Calculated properties

Calculations on an O vacancy with added H near the interface of SiO2 on Si(001) (model 2) (Si side of interface 1, d = 0.8 Å) with HISS (remark: one site in one model; the passivant doesn't stay bonded at the defect; includes a wider rearrangement of the stack; not checked against measurements) yield a dissociation energy for release of a free H atom, defect charge q = 0 in both initial and final states of 1.86 eV, a H binding energy with respect to the isolated atom, Fermi energy at the centre of the Si band gap (positive if binding is favourable) of 1.86 eV and a H binding energy with respect to the isolated atom, Fermi energy at the conduction-band edge of Si (positive if binding is favourable) of 2.07 eV. With HSE, we obtain for oxygen vacancy with incorporated hydrogen near the interface between amorphous SiO$_2$ and the amorphous InGaZnO$_4$ beneath it (2.2 Å from interface 1 on the amorphous InGaZnO$_4$ side) (remark: one site in one model; the passivant doesn't stay bonded at the defect; not checked against measurements) a dissociation energy for release of a free H atom, defect charge q = +1 in both initial and final states of 3.58 eV. Calculations on Ga-site Mg with added H close to the a-Al$_2$O$_3$/a-InGaZnO$_4$ interface (2.3 Å from interface 1 on the amorphous InGaZnO$_4$ side) with r²SCAN (remark: one site in one model; not checked against measurements) yield a dissociation energy for release of a free H atom, defect charge q = 0 in both initial and final states of 5.14 eV, a binding energy E$_b$ referenced to an isolated H atom, positive for a bound state, for the Fermi level at the middle of the amorphous InGaZnO$_4$ band gap of 4.66 eV and an E$_{bind}$ of H (isolated-atom reference, positive = stable against loss of the atom), E$_F$ at the amorphous InGaZnO$_4$ CBM of 3.90 eV. With HSE, we obtain for In-site Al with added H close to the a-Al$_2$O$_3$/a-In$_3$GaZn$_2$O$_8$ interface (6.6 Å from interface 1 on the amorphous In$_3$GaZn$_2$O$_8$ side) (remark: one site in one model; not checked against measurements) a binding energy E$_b$ referenced to an isolated H atom, positive for a bound state, for the Fermi level at the middle of the amorphous In$_3$GaZn$_2$O$_8$ band gap of 4.42 eV and an E$_{bind}$ of H (isolated-atom reference, positive = stable against loss of the atom), E$_F$ at the amorphous In$_3$GaZn$_2$O$_8$ CBM of 3.29 eV.